Crystal  Method  Remark  Computed lower sheet's gap [eV]  Computed upper sheet's gap [eV]
GeH on BiTeBr  HSE06 with a spin-orbit shift  unreliable, as it has next to no gap  1.226  1.952
HfSe3 on PbI2  HSE06 with a spin-orbit shift  -  2.450  1.053
SnS2 on BiTeI  HSE06 with a spin-orbit shift  -  0.974  2.457
2D heterostructure InSe/BiITe  HSE06 with a spin-orbit shift  -  0.974  2.388
PbI2 on arsenene  HSE06 with a spin-orbit shift  -  2.117  2.450
BiBrTe on HfSe2  HSE06 with a spin-orbit shift  -  1.132  1.226
2D heterostructure PbI2/SbI3  HSE06 with a spin-orbit shift  -  2.416  2.450
Bi2Te2Se on In2Se3-tet  HSE06 with a spin-orbit shift  -  1.504  0.506
2D heterostructure Bi2Te3/Sb2Te2Se  HSE06 with a spin-orbit shift  unreliable, as it has next to no gap  0.762  0.439
2D heterostructure BiClTe/MgPSe3  HSE06 with a spin-orbit shift  -  3.039  1.337
2D heterostructure ZrNI/BiTeI  HSE06 with a spin-orbit shift  unreliable, as it has next to no gap  0.974  1.168
PbI2 on PtSSe  HSE06 with a spin-orbit shift  -  2.111  2.450
TiNBr on Bi2Te2S  HSE06 with a spin-orbit shift  unreliable, as it has next to no gap  0.576  1.597
2D heterostructure BiTeCl/SnS2  HSE06 with a spin-orbit shift  -  2.457  1.337
SnSe on BiBrTe  HSE06 with a spin-orbit shift  unreliable, as it has next to no gap  1.226  1.510
BiITe on In2Se3-tet  HSE06 with a spin-orbit shift  -  1.504  0.974
2D heterostructure WTeSe/BiTeCl  HSE06 with a spin-orbit shift  unreliable, as it has next to no gap  1.337  1.493